Simulation summary

1. amorphous In-Ga-Zn oxide (In:Ga:Zn = 2:1:1), O atom (bonded to 2 Ga and 2 Zn; 3.26 Å from the defect) at interstitial H (charge -1; as a hydroxyl; nearest metals Zn at 2.4 Å, Zn at 2.5 Å, In at 2.6 Å, In at 2.8 Å and In at 3.0 Å): r²SCAN (remark: not checked against measurements; a learned potential made the glass; metals trap two of the electrons, and in HSE06 such forms are almost never as stable as charge +1; without the cell's charged background, about 0.2 eV higher per unit of positive charge; with the core hole its sign may differ) initial-state O 1s binding-energy shift (relative to its element's mean in the defect-free film) 0.29 eV, initial-state O 1s binding-energy shift (relative to the same atom without the defect) -0.17 eV
2. amorphous Ga-Zn oxide (Ga:Zn = 1:5), Zn atom (neighbours O at 1.95, 1.96 and 1.99 Å; nearest metal Zn at 2.86 Å; 1.92 Å from the defect) at an O vacancy (charge +1; the missing O was bonded to 1 Ga and 3 Zn; nearest metals Ga at 1.7 Å, Zn at 1.9 Å, Zn at 2.2 Å, Zn at 2.7 Å and Zn at 3.3 Å): LAK on r2SCAN geometries (remark: not checked against measurements; a learned potential made the glass; the structure isn't a minimum in HSE06; the isotropic part lacks core polarization; this form is never the stable one in HSE06) isotropic ⁶⁷Zn hyperfine coupling 163 MHz, principal ⁶⁷Zn hyperfine value (smallest in size) 153 MHz, principal ⁶⁷Zn hyperfine value (middle in size) 154 MHz, principal ⁶⁷Zn hyperfine value (largest in size) 182 MHz
3. AbA–BcB stacking of bilayer MoSSe with its Se-Mo-S sheets in Se-to-Se contact, sites lettered from the bottom, anions in capitals, doped by two symmetric gates, carriers at 300 K, atoms held fixed: rev-vdW-DF2 (remark: not checked against measurements) share of the carriers on layer 1 from the bottom with 0.3×10¹³ electrons per cm² 0.56, share of the carriers on layer 2 from the bottom with 0.3×10¹³ electrons per cm² 0.44, share of the carriers on layer 1 from the bottom with 1×10¹³ electrons per cm² 0.56, share of the carriers on layer 2 from the bottom with 1×10¹³ electrons per cm² 0.44, share of the carriers on layer 1 from the bottom with 3×10¹³ electrons per cm² 0.55, share of the carriers on layer 2 from the bottom with 3×10¹³ electrons per cm² 0.45
4. 5-atom Rh nanocluster on Ru(0001) with O occupying 25% of the hcp hollows in a (2×2) superstructure, lowest form found, unreacted with the surface: RPBE (remark: the same calculation in r2SCAN+rVV10 missed its lab check; a larger cell may hold a lower, longer shape; rests on an intact structure that is metastable against reacting with the surface; a cluster reacted with the surface in this method) energy to detach one atom as an isolated adatom 0.74 eV
5. Al on In's site with added H near the interface of amorphous HfO2 on amorphous In3GaZn2O8, 6.9 Å into the amorphous In3GaZn2O8 from interface 1: HSE (remark: one site in one model) net spin moment (charge state +1) 0.00 μB
6. amorphous SiO2 with 4.1 OH per nm², reaction O-[C4H12NSi]* + HfCp(NMe2)3 → O-Hf(C5H5)(NMe2)2* + [C4H12NSi]NMe2 (HfCp(NMe2)3 = (cyclopentadienyl)tris(dimethylamido)hafnium) at a full inhibitor layer of bis(dimethylamino)dimethylsilane (bound by SiMe2(NMe2)2 + H* → SiC4H12N* + C2H7N; 2.1 per nm²), 1.45 nm² cell: r2SCAN+rVV10 (remark: not checked against measurements; one patch of a glass that a learned potential made; the slab has a lower form) reaction energy (from the separated reactants to the adsorbed products) 0.60 eV, reaction energy (from the separated reactants to the separated products) -0.39 eV
7. Al (Fm-3m), interstitial O at the coherent twin boundary on (111): PBEsol on rescaled r2SCAN geometries (VASP) (remark: not checked against measurements) segregation energy (on the lowest site in the fault, negative if bound) -0.008 eV
8. wurtzite Ga₀.₇₅Sc₀.₂₅N alloyed with La at 2.08% of the cation sites, stress-free, one quasi-random Ga35Sc12LaN48 cell, uniform polarization reversal through the layered hexagonal structure: GGA-PBEsol (remark: the same calculation in r2SCAN+rVV10 missed its lab check; real films switch at far lower fields) intrinsic coercive field from the path's steepest slope (forward) 23.9 MV/cm, intrinsic coercive field from the path's steepest slope (backward) 23.7 MV/cm
9. isolated As⁰–Hg⁰ atom pair, lowest electronic state found, spin-unrestricted: scalar-relativistic MP2 (remark: unlike r2SCAN's) net number of unpaired spins (2.2 Å apart) 1
10. gas-phase reaction AsMe2(OSiMe3) → AsMe2 + OSiMe3: a collision-limit estimate on PBE0-D3(BJ) (remark: not checked against measurements) log10 of an upper bound on the high-pressure rate constant in s⁻¹ (200 °C) -19.6, log10 of an upper bound on the high-pressure rate constant in s⁻¹ (300 °C) -12.8, log10 of an upper bound on the high-pressure rate constant in s⁻¹ (400 °C) -8.1
11. the reaction MoO2Br2* → MoOBr2* + O* on Mo(110) precovered with 7.1 NH per nm², 1.12 nm² cell: harmonic transition-state theory on rev-vdW-DF2 (remark: this method missed its lab check on clean surfaces' barriers; the layer has a lower arrangement that the search missed; the layer rearranges into a higher form than its reference, and a lower one may exist; the search may have missed a lower arrangement of the layer; may be too fast, as any rise to the separated fragments isn't counted) log10 of the reaction probability per collision from the gas (300 °C, if the layer doesn't block it) 0.0
12. m-HfO₂, Li interstitial defect paired with C replacing O, in its lowest form at each charge: HSE (remark: not checked against measurements) lowest principal value of the elastic dipole (positive if it expands the crystal) (charge -1, Fermi level at the valence band top) 5.3 eV, middle principal value of the elastic dipole (positive if it expands the crystal) (charge -1, Fermi level at the valence band top) 6.5 eV, highest principal value of the elastic dipole (positive if it expands the crystal) (charge -1, Fermi level at the valence band top) 18.8 eV
13. C vacancy near the interface of SiO2 on 4H-SiC(11-20), 2.2 Å into the 4H-SiC from interface 2, at a site bonded to 4 Si: r²SCAN (remark: one site in one model; shallow levels aren't counted; the defect moves or rebonds away from this site) stable charge with the Fermi level at the VBM of 4H-SiC 1 e, stable charge with the Fermi level at the CBM of 4H-SiC 0.00 e
14. freestanding (-101)-oriented monoclinic Hf₀.₅Zr₀.₅O₂ (P21/c) thin film with a thickness of 8 cation layers, Hf and Zr in alternate planes, with 3 × (O added as a peroxide) on each face per 35 Å² cell: one-shot HSE06 on r2SCAN+rVV10 orbitals and geometries (remark: this method missed its lab check; the k-mesh can miss a band edge) ionisation energy (from the bulk band edge, mean of both faces) 9.20 eV
15. CO₂/monolayer WSe₂, freestanding, coverage 0.66 per nm², intact: ωB97M-V//r2SCAN+rVV10 (remark: not checked against measurements) adsorption energy (negative if bound) -0.20 eV
16. Ti (P6₃/mmc), randomly placed Si atoms on Ti sites, 12.0 per 100 lattice sites: GGA-PBEsol typical distance from Si to the nearest Si 2.99 Å, typical distance from Si to the nearest Ti 2.66 Å, typical distance from Ti to the nearest Ti 2.73 Å
17. F-doped bcc W Σ75 (3 -4 0)/(2 -11 10) 52.2° asymmetric GB, lowest arrangement found, 2.66 solute atoms per nm²: GGA-PBEsol (remark: not checked against measurements; the solute changed the boundary's structure) segregation energy from its most stable site in bulk W (negative if bound) (mean per solute atom) -4.10 eV
18. interfacial W at coincident Ru(0001)/TaN(0001) (WC type, Ta-terminated), substituting on the most open Ru site, one solute atom per 1.01 nm², matched at 16:13 surface cells, rotated by 13.9°, TaN strained by 2.2% and 2.2%: r²SCAN (remark: not checked against measurements; an idealized interface, with no sites tried inside the TaN) segregation energy from a substitutional site in bulk Ru (negative if bound) 0.18 eV
19. Ge(111), with one H on each top Ge atom, reaction Ge-H* + HfCl4 → Ge-HfCl3* + HCl (ligand exchange on a hydrogen-ended surface), 1.25 nm² cell: RPBE//r2SCAN+rVV10 (remark: not checked against measurements) adsorption energy before reaction (negative if bound) 0.39 eV, reaction energy (from the separated reactants to the separated products) 1.65 eV, reaction energy (from the separated reactants to the adsorbed products, before desorption) 1.90 eV, desorption energy of the gaseous product -0.25 eV
20. the aqueous cleavage of the Si-O bond of Si(CH2Cl)(OH)2-OSiH3 (a cluster model of a low-k film or a silane's monolayer) by acid hydrolysis with H3O⁺, 3 further explicit waters, etchant at 1 mol/L, associative path: PBE0-D3(BJ)/SMD//B3LYP-D4 (remark: this method missed its lab check; probably too high, as the hydronium must stay beside the bond) Gibbs energy barrier at 25 °C (largest rise from the reactants or any minimum reached first) 92.5 kJ/mol, log10 of the Eyring rate per bond in s⁻¹ (25 °C, 1 mol/L of etchant) -3.4
21. amorphous In-Ga-Zn-O (In:Ga:Zn = 1:1:2), O atom (neighbours Zn at 1.98 Å (which has 4 O), Zn at 2.00 Å (4 O), In at 2.17 Å (6 O), In at 2.22 Å (6 O); 4.87 Å from the defect) at interstitial H (charge 0; as H on metal; nearest metals Zn at 1.7 Å, Zn at 2.0 Å, Ga at 2.6 Å, Ga at 3.3 Å and In at 3.3 Å): HSE06 on r2SCAN geometries (remark: a learned potential made the glass; the structure isn't a minimum in HSE06; this form is never the stable one in HSE06) net s spin on the atom (in its PAW sphere) 0.001 electrons, net p spin on the atom (in its PAW sphere) 0.045 electrons
22. H_i near the a-Al₂O₃/a-InGa₃Zn₂O₈ interface, 5.5 Å into the amorphous InGa3Zn2O8 from interface 2, bonded to 1 O at charge +1, bonded to 2 Ga at charge -1: HISS (remark: one site in one model; the same calculation in HSE06 missed its lab check) effective correlation energy U (charge 0) -4.17 eV
23. the aqueous cleavage of the Ga-P bond of Ga(OH)2(H2O)-PH2 (a cluster model of GaP) by acid hydrolysis with H3O⁺, no further explicit waters, etchant at 1 mol/L, hydrolysis: ωB97M-V/C-PCM//B3LYP-D4 (remark: this method missed its lab check; the change with temperature is unreliable; the metal has fewer neighbors than in many solids, so may react far more easily than its film; the metal may hold too few waters; with so few waters the separated reactants lie too high, so the etchant seems too reactive; ωB97M-V's barriers on metals are below measured ones) log10 of the Eyring rate per bond in s⁻¹ (80 °C, 1 mol/L of etchant) 1.0, log10 of the Eyring rate per bond in s⁻¹ (160 °C, 1 mol/L of etchant) 3.1
24. disordered RuO2 layer on Ru(0001), with 3.8 OH per nm² (a model of ruthenium's native oxide) versus amorphous SiO2 with 4.1 OH per nm², initial uptake of MoCl5 with no inhibitor, precursor at 10 Pa: transition-state theory on rev-vdW-DF2//r2SCAN+rVV10 (no better than guessing on published processes) (remark: this method missed its lab check on sticking probabilities; first steps on ideal surfaces, not a film's selectivity; one patch of a glass that a learned potential made; the limits are for a further step that takes 1 s or no time; the slab has a lower form; this approach missed its lab check on selectivity; uptake on SiO2 may be too low; uptake on oxidised Ru may be too high) lower limit of log10 of the uptake rate on oxidised Ru over that on SiO2 (400 °C) -0.5, lower limit of log10 of the uptake rate on oxidised Ru over that on SiO2 (550 °C) -3.0, upper limit of log10 of the uptake rate on oxidised Ru over that on SiO2 (400 °C) 2.5, upper limit of log10 of the uptake rate on oxidised Ru over that on SiO2 (550 °C) 2.8
25. H_i near the a-ZrO₂/a-Al₂O₃ interface, 0.6 Å into the amorphous Al2O3 from interface 1, bonded to 1 O at charge +1, bonded to 1 Al + 1 Zr at charge -1: TASK (remark: one site in one model; shallow levels aren't counted) stable charge with the Fermi level at the VBM of amorphous ZrO2 1 e, stable charge with the Fermi level at the CBM of amorphous ZrO2 -1 e
26. electron-attachment-induced fragmentation of vapor-phase RuHF₃ into RuF₃⁻ and neutral H: r2SCAN-D4//ωB97X-D3(BJ) (remark: not checked against measurements; a ground state's spin is unsure) thermochemical threshold energy at 0 K -0.37 eV
27. (021) twin interface in TiSi₂ (C54 structure), with a the shortest axis and c the longest: RPBE (remark: not checked against measurements) grain boundary energy 1.221 J/m²
28. zinc-blende AlP (F-43m), Fe on Al's site: DD-RSH-CAM (remark: less sure for a partly filled d or f shell; this method missed its lab check) transition level above valence band (0/-1) 1.35 eV, transition level below conduction band (0/-1) 1.14 eV
29. isolated N⁰–Ni⁰ atom pair, lowest electronic state found: scalar-relativistic r2SCAN highest occupied orbital energy (0.4 Å apart) -5.87 eV, highest occupied orbital energy (0.45 Å apart) -6.01 eV, highest occupied orbital energy (0.5 Å apart) -5.33 eV, highest occupied orbital energy (0.6 Å apart) -5.17 eV, highest occupied orbital energy (0.7 Å apart) -5.13 eV, highest occupied orbital energy (0.8 Å apart) -5.12 eV
30. amorphous Si₃N₄ film surface with NH₂ and NH site densities of 4.3 and 4.3 nm⁻², respectively, reaction [C4H7O]H* + RuO4 → [C4H7O]ORuO2(OH)* at a full inhibitor layer of butanal (bound by butanal → C4H8O*; 0.9 per nm²), 1.16 nm² cell: r2SCAN+rVV10 (remark: one patch of a glass that a learned potential made; the slab has a lower form) reacting H-O distance at the transition state 1.49 Å, reacting C-O distance at the transition state 3.10 Å, reacting C-H distance at the transition state 1.27 Å
31. amorphous In-Ga-Zn oxide (In:Ga:Zn = 1:3:6), O atom (bonded to 1 Ga and 3 Zn; to 1 Ga and 4 Zn without the defect; 2.71 Å from the defect) at interstitial H (charge -1; as H on metal; nearest metals Zn at 1.6 Å, Zn at 1.7 Å, Ga at 2.3 Å, Zn at 2.9 Å and Zn at 3.0 Å): r²SCAN (remark: not checked against measurements; a learned potential made the glass; usually not the lowest form at this charge; without the cell's charged background, about 0.2 eV higher per unit of positive charge; with the core hole its sign may differ) initial-state O 1s binding-energy shift (relative to its element's mean in the defect-free film) -0.38 eV, initial-state O 1s binding-energy shift (relative to the same atom without the defect) 0.01 eV
32. a-InGaZnO₄, reaction Zn-O + H2O → Zn-OH + H-O of one molecule with one Zn-O bond, at one 1.97 Å bond picked for a low transition state, with the attacked Zn bonded to 4 O, and the leaving O to 2 Zn and 2 In at angles of 84°, 113° and 166° to the bond, before the molecule comes: r2SCAN+rVV10 (remark: a learned potential made the glass) Bader charge of the attacked Zn 1.29 e, Bader charge of the leaving O -1.28 e